DFT results

compound & space group & case & functional & remark & result \\
\hline
SnCdAg2Te4 & I-42m, No. 121 & - & PET-OMat-S (machine-learned potential) & - & shear modulus (Hill average) 11.70 GPa; Young's modulus (Hill average) 31.68 GPa; elastic constant C11 44.72 GPa; elastic constant C12 32.12 GPa; elastic constant C13 31.39 GPa; elastic constant C33 44.76 GPa \\
CoFeCl3I & P1, No. 1 & - & PET-OMat-S (machine-learned potential) & - & shear modulus (Hill average) 3.81 GPa; Young's modulus (Hill average) 9.23 GPa; Poisson's ratio (Hill average) 0.211; longitudinal speed of sound in a polycrystal 1.882 km/s; transverse speed of sound in a polycrystal 1.139 km/s; elastic Debye temperature 117.1 K \\
GaCoRuV & P4mm, No. 99 & - & PET-OMat-S (machine-learned potential) & - & shear modulus (Hill average) 84.33 GPa; Young's modulus (Hill average) 221.2 GPa; elastic constant C11 282.6 GPa; elastic constant C12 159.7 GPa; elastic constant C13 149.0 GPa; elastic constant C33 279.4 GPa \\
CdMg4S3Se2 & R3m, No. 160 & - & PET-MAD-S 1.6 (machine-learned potential) & - & shear modulus (Hill average) 45.94 GPa; Young's modulus (Hill average) 114.1 GPa; elastic constant C11 135.8 GPa; elastic constant C12 42.01 GPa; elastic constant C13 41.64 GPa; elastic constant C33 139.4 GPa \\
In5AlSb6 & C222 & - & PET-MAD-S 1.6 (machine-learned potential) & - & shear modulus (Hill average) 21.17 GPa; Young's modulus (Hill average) 54.74 GPa; Poisson's ratio (Hill average) 0.293; Vickers hardness (empirical estimate) 3.196 GPa; longitudinal speed of sound in a polycrystal 3.653 km/s; transverse speed of sound in a polycrystal 1.976 km/s \\
CdZn2Be3Se3Te3 & Cm, No. 8 & - & PET-MAD-S 1.6 (machine-learned potential) & - & shear modulus (Hill average) 27.62 GPa; Young's modulus (Hill average) 70.59 GPa; Poisson's ratio (Hill average) 0.278; longitudinal speed of sound in a polycrystal 4.170 km/s; transverse speed of sound in a polycrystal 2.312 km/s; elastic Debye temperature 266.4 K \\
Hf3ScC2Te2 & P3m1, No. 156 & - & MACE-MPA-0 (machine-learned potential) & - & shear modulus (Hill average) 84.36 GPa; Young's modulus (Hill average) 212.0 GPa; elastic constant C11 245.3 GPa; elastic constant C12 85.04 GPa; elastic constant C13 98.54 GPa; elastic constant C33 252.4 GPa \\
In2CuPSe2 & I-4m2, No. 119 & - & PBEsol & - & shear modulus (Hill average) 25.29 GPa; Young's modulus (Hill average) 67.06 GPa; elastic constant C11 106.2 GPa; elastic constant C12 33.82 GPa; elastic constant C13 53.41 GPa; elastic constant C33 83.62 GPa \\
Zr2TaGe6 & C222 & - & MACE-MPA-0 (machine-learned potential) & - & shear modulus (Hill average) 91.85 GPa; Young's modulus (Hill average) 226.6 GPa; Poisson's ratio (Hill average) 0.233; longitudinal speed of sound in a polycrystal 5.562 km/s; transverse speed of sound in a polycrystal 3.281 km/s; elastic Debye temperature 418.6 K \\
Cd15Pt & P-6m2, No. 187 & - & PET-OMAD-S (machine-learned potential) & - & shear modulus (Hill average) 14.84 GPa; Young's modulus (Hill average) 41.55 GPa; elastic constant C11 84.96 GPa; elastic constant C12 55.61 GPa; elastic constant C13 64.26 GPa; elastic constant C33 84.60 GPa \\
Ni3Te4 & R-3m, No. 166 & - & MACE-MPA-0 (machine-learned potential) & - & shear modulus (Hill average) 18.15 GPa; Young's modulus (Hill average) 49.11 GPa; Poisson's ratio (Hill average) 0.353; longitudinal speed of sound in a polycrystal 3.221 km/s; transverse speed of sound in a polycrystal 1.535 km/s; elastic Debye temperature 185.9 K \\
PtPdCo6Zr8 & P2/m, No. 10 & - & EAM (force field) & - & shear modulus (Hill average) 36.96 GPa; Young's modulus (Hill average) 101.8 GPa; Poisson's ratio (Hill average) 0.377; longitudinal speed of sound in a polycrystal 4.710 km/s; transverse speed of sound in a polycrystal 2.096 km/s; elastic Debye temperature 273.4 K \\
Al6YEu2Ge6 & P-31m, No. 162 & - & PET-OMat-S (machine-learned potential) & - & shear modulus (Hill average) 34.08 GPa; Young's modulus (Hill average) 86.78 GPa; elastic constant C11 108.5 GPa; elastic constant C12 37.27 GPa; elastic constant C13 45.43 GPa; elastic constant C33 100.6 GPa \\
ZnSiO3 & R32 & - & rigid-ion Morse (force field) & - & shear modulus (Hill average) 73.65 GPa; Young's modulus (Hill average) 198.7 GPa; elastic constant C11 344.9 GPa; elastic constant C12 187.5 GPa; elastic constant C13 110.4 GPa; elastic constant C33 473.1 GPa \\
Al3Cu3Zr2Sc & Amm2, No. 38 & - & PET-MAD-S 1.6 (machine-learned potential) & - & shear modulus (Hill average) 64.54 GPa; Young's modulus (Hill average) 161.9 GPa; Poisson's ratio (Hill average) 0.255; longitudinal speed of sound in a polycrystal 5.927 km/s; transverse speed of sound in a polycrystal 3.402 km/s; elastic Debye temperature 441.8 K \\
Al4Ni5Ti3 & Pmm2, No. 25 & - & MACE-MPA-0 (machine-learned potential) & doubtful: it relaxed to a cell whose proportions differ from the given one's by over 8% & shear modulus (Hill average) 48.74 GPa; Young's modulus (Hill average) 131.8 GPa; Poisson's ratio (Hill average) 0.352; longitudinal speed of sound in a polycrystal 6.148 km/s; transverse speed of sound in a polycrystal 2.937 km/s; elastic Debye temperature 414.6 K \\
NbTiCrN3 & I4mm, No. 107 & - & SevenNet-0 (machine-learned potential) & not the ground state & shear modulus (Hill average) 86.17 GPa; Young's modulus (Hill average) 234.7 GPa; elastic constant C11 400.7 GPa; elastic constant C12 290.3 GPa; elastic constant C13 174.1 GPa; elastic constant C33 470.4 GPa \\
Hf4O4TeS3 & Amm2 & - & SevenNet-0+D3(BJ) (machine-learned potential) & - & shear modulus (Hill average) 37.40 GPa; Young's modulus (Hill average) 93.56 GPa; highest zone-centre vibration of the computed cell 691.2 cm⁻¹; energy relative to the I4mm order with 57% unlike pairs -3.706 meV/atom; Poisson's ratio (Hill average) 0.251 \\
ScNaTe2 & P6_3/mmc, No. 194 & - & SevenNet-0 (machine-learned potential) & - & shear modulus (Hill average) 12.36 GPa; Young's modulus (Hill average) 32.73 GPa; elastic constant C11 50.76 GPa; elastic constant C12 20.95 GPa; elastic constant C13 20.57 GPa; elastic constant C33 52.83 GPa \\
Ag2Sc3 & I4/mmm, No. 139 & - & PET-OMat-S (machine-learned potential) & - & shear modulus (Hill average) 30.68 GPa; Young's modulus (Hill average) 79.82 GPa; elastic constant C11 93.59 GPa; elastic constant C12 52.58 GPa; elastic constant C13 57.78 GPa; elastic constant C33 78.72 GPa \\
TiBa6O8 & Fm-3m, No. 225 & - & SevenNet-l3i5 (machine-learned potential) & - & shear modulus (Hill average) 39.58 GPa; Young's modulus (Hill average) 100.3 GPa; elastic constant C11 127.2 GPa; elastic constant C12 44.04 GPa; elastic constant C44 38.29 GPa; Poisson's ratio (Hill average) 0.267 \\
PtCo4Rh3 & Pmm2, No. 25 & - & SevenNet-0 (machine-learned potential) & - & shear modulus (Hill average) 58.50 GPa; Young's modulus (Hill average) 161.0 GPa; Poisson's ratio (Hill average) 0.376; longitudinal speed of sound in a polycrystal 4.973 km/s; transverse speed of sound in a polycrystal 2.217 km/s; elastic Debye temperature 317.6 K \\
Ga2Zn2Y & P4/nmm, No. 129 & - & SevenNet-0 (machine-learned potential) & - & shear modulus (Hill average) 11.57 GPa; Young's modulus (Hill average) 32.99 GPa; elastic constant C11 81.51 GPa; elastic constant C12 64.79 GPa; elastic constant C13 67.91 GPa; elastic constant C33 112.8 GPa \\
Hg2MgTe3 & I4/mmm & - & MACE-MPA-0 (machine-learned potential) & - & shear modulus (Hill average) 11.41 GPa; Young's modulus (Hill average) 28.90 GPa; elastic constant C11 63.70 GPa; elastic constant C12 35.79 GPa; elastic constant C13 11.23 GPa; elastic constant C33 12.68 GPa \\
PtAu4Cu3 & Pmmm & - & PET-OMat-S (machine-learned potential) & - & shear modulus (Hill average) 31.81 GPa; Young's modulus (Hill average) 89.02 GPa; Poisson's ratio (Hill average) 0.399; longitudinal speed of sound in a polycrystal 3.470 km/s; transverse speed of sound in a polycrystal 1.421 km/s; elastic Debye temperature 192.2 K \\
MnAu4Zn3 & I4/mmm & - & MACE-MPA-0 (machine-learned potential) & - & shear modulus (Hill average) 19.28 GPa; Young's modulus (Hill average) 54.83 GPa; elastic constant C11 166.1 GPa; elastic constant C12 72.15 GPa; elastic constant C13 114.9 GPa; elastic constant C33 121.5 GPa \\
SnPt4Sc5 & P4/mmm, No. 123 & - & PET-OMat-S (machine-learned potential) & - & shear modulus (Hill average) 34.99 GPa; Young's modulus (Hill average) 94.60 GPa; elastic constant C11 149.2 GPa; elastic constant C12 90.99 GPa; elastic constant C13 84.74 GPa; elastic constant C33 139.5 GPa \\
Ca3NiN3 & Cmcm & - & SevenNet-l3i5 (machine-learned potential) & - & shear modulus (Hill average) 31.25 GPa; Young's modulus (Hill average) 81.61 GPa; Poisson's ratio (Hill average) 0.306; longitudinal speed of sound in a polycrystal 5.726 km/s; transverse speed of sound in a polycrystal 3.029 km/s; elastic Debye temperature 405.3 K \\
PbAlCo & Pnma, No. 62 & - & PET-OMat-S (machine-learned potential) & - & shear modulus (Hill average) 37.45 GPa; Young's modulus (Hill average) 97.79 GPa; Poisson's ratio (Hill average) 0.305; longitudinal speed of sound in a polycrystal 3.850 km/s; transverse speed of sound in a polycrystal 2.038 km/s; elastic Debye temperature 258.8 K \\
Ti2Sc2O7 & Fd-3m, No. 227 & - & rigid-ion Morse (force field) & - & shear modulus (Hill average) 79.56 GPa; Young's modulus (Hill average) 208.6 GPa; elastic constant C11 384.7 GPa; elastic constant C12 83.53 GPa; elastic constant C44 50.37 GPa; Poisson's ratio (Hill average) 0.311 \\
RbAlP & C2/m & on the lattice of RbInP & PET-MAD-S 1.6 (machine-learned potential) & - & shear modulus (Hill average) 13.95 GPa; Young's modulus (Hill average) 32.32 GPa; Poisson's ratio (Hill average) 0.158; longitudinal speed of sound in a polycrystal 3.550 km/s; transverse speed of sound in a polycrystal 2.262 km/s; elastic Debye temperature 240.6 K \\
AlZnMg6 & Cmmm, No. 65 & Cmmm order & MACE-MPA-0 (machine-learned potential) & - & shear modulus (Hill average) 20.58 GPa; Young's modulus (Hill average) 53.58 GPa; highest zone-centre vibration of the computed cell 256.2 cm⁻¹; energy relative to the P4/mmm order 0.143 meV/atom; Poisson's ratio (Hill average) 0.302; longitudinal speed of sound in a polycrystal 5.508 km/s \\